Calculated properties

Within GGA-PBE, Pb<sub>3</sub>Hg<sub>2</sub>Te<sub>5</sub> (space group C2/m) (biaxial ε<sub>∥</sub> = -2.4%, (100) plane) is found to have a density of states within about 0.2 eV of the Fermi level of 0.280 states/eV per atom.

Within LDA, SrCaHf<sub>2</sub>O<sub>6</sub> (space group P4/mmm) (at a pressure of 6 GPa) is found to have a change in volume of -2.907 %.